Simulation summary

According to HSE06, HfSn2O6 (P-31m) ([0001] axis strained uniaxially by +1.2%) has a wavenumber of the lowest-lying optical phonon at the Brillouin zone centre (negative if imaginary) of 109.0 cm-1.